Compound  System  Method  Remark  Result
hydroxylated α-cristobalite SiO₂(101) with 4.9 single silanols per nm²  reaction O-Hf(C5H5)(NMe2)2* + H2S → O-Hf(C5H5)(NMe2)(SH)* + HNMe2 (co-reactant's ligand exchange; following O-H* + HfCp(NMe2)3 → O-Hf(C5H5)(NMe2)2* + HNMe2; the grafted Hf is bonded to one O of the surface), periodic surface cell, 1.63 nm²  RPBE//r2SCAN+rVV10  r2SCAN+rVV10 missed its lab check on barriers; a lower path may exist  Ea from the adsorbed state 0.74 eV; relative energy of the transition state (zero = separated reactants) 0.75 eV; activation energy of the reverse reaction starting from the adsorbed products 0.43 eV
clean Si(001)-(2×1)  reaction 2 P (top layer) → P2(g) + a dimer vacancy (desorption of a group V dimer) at the two atoms of one dimer (bare P and bare P), periodic surface cell, 2.36 nm²  rev-vdW-DF2//r2SCAN+rVV10  not checked against measurements; a spin crossing wasn't calculated; its electronic state is in doubt; no saddle was found  activation energy 4.71 eV
Si₀.₅Ge₀.₅(100) 2×1 with a single H bonded to each dimer atom  etch step (*Ge)2(*SiH)GeH + H2O(g) → (*Ge)2(*SiH)Ge(OH) + H2(g) (H2O replacing H), 1.22 nm^2 surface supercell  rev-vdW-DF2//r2SCAN+rVV10  r2SCAN+rVV10 missed its lab check on barriers; one random arrangement of the alloy  Ea from the adsorbed state 1.45 eV; apparent activation barrier relative to the separated reactants 1.23 eV; Ea,rev (from the adsorbed products) 1.33 eV; highest overall barrier between any state and a later state, with the desorption step counted 1.45 eV
Si(100)-(2×1) surface with every surface dimer terminated by one H per atom  etch step (*Si)2(*SiH)SiF + HF(g) + NH3(g) → (*Si)(*SiH)SiF2 + *SiH + NH3(g) (HF breaking the Si-Si back bond, with NH3 as the proton's relay), 1.18 nm^2 surface supercell  rev-vdW-DF2//r2SCAN+rVV10  r2SCAN+rVV10 missed its lab check on barriers  Ea from the adsorbed state 0.83 eV; apparent activation barrier relative to the separated reactants -0.13 eV; Ea,rev (from the adsorbed products) 0.85 eV
otherwise H-passivated 4H-SiC(000-1) surface with bilayer-high steps  reaction CH3Cl(g) → CH3* + Cl* (dissociative adsorption; CH3 goes to the Si atom and Cl to the C atom) at an atom of a step's edge and the lower terrace's nearest (bare Si and bare C), periodic surface cell, 2.62 nm²  rev-vdW-DF2//r2SCAN+rVV10  r2SCAN+rVV10 missed its lab check on barriers; a lower path may exist  Ea from the adsorbed state 0.47 eV; relative energy of the transition state (zero = separated reactants) -0.29 eV; reverse reaction barrier 2.25 eV
a-Si₃N₄ with an areal density of 4.3 per nm² for NH₂ and 4.3 per nm² for NH  reaction [C5H7O2]* + Hf(NEtMe)4 → NEtMe* + [C5H7O2]Hf(NEtMe)3 (Hf(NEtMe)4 = tetrakis(ethylmethylamido)hafnium) at a full inhibitor layer of acetylacetone (enol) (bound by Hacac + NH2* → C5H7O2* + NH3; 3.4 per nm²), less one molecule per cell,, simulation cell cross-section 1.16 nm²  r2SCAN+rVV10  not checked against measurements; crowded by its periodic images; from a constrained structure, not a true saddle; its edge-sharing tetrahedra may be unusually reactive; one patch of a glass that a learned potential made; the slab has a lower form  activation barrier relative to the adsorbed state 3.98 eV
H-terminated GaN(000-1)  reaction GaCH3(g) + H* → GaH(CH3)* (insertion in a surface bond) at a surface N atom, 0.75 ML H coverage, 1.05 nm² surface cell  HSE06-D3(BJ)//r2SCAN+rVV10  not checked against measurements  Ea from the adsorbed state 1.24 eV; relative energy of the transition state (zero = separated reactants) -0.18 eV; reverse reaction barrier 1.38 eV
clean Ge(111)-2×2 with adatoms  reaction GeH4(g) → GeH3* + H* (dissociative adsorption; GeH3 goes to the Ge rest atom and H to the Ge adatom) at an adatom and the nearest rest atom (bare Ge and bare Ge), 1.66 nm² cell  r2SCAN+rVV10  this method missed its lab check on barriers  Ea from the adsorbed state 0.81 eV; relative energy of the transition state (zero = separated reactants) 0.54 eV; reverse reaction barrier 1.58 eV; overall reaction barrier, maximum energy rise from any state to a subsequent state 0.81 eV